First-principles data

- pristine Mo(110), dicarbonyl(methylcyclopentadienyl)(nitrosyl)molybdenum adsorbed on a full inhibitor layer of bis(dimethylamino)dimethylsilane (bound by SiMe2(NMe2)2 → SiC6H17N2* + ½ H2; 2.0 per nm²), 1.54 nm² slab cell, gas phase at 10 Pa: transition-state theory on optB88-vdW//r2SCAN+rVV10 (remark: not checked against measurements; with estimated vibrations) log10(θ) at adsorption-desorption equilibrium for the intact molecule, 250 °C, reactions ignored -6.6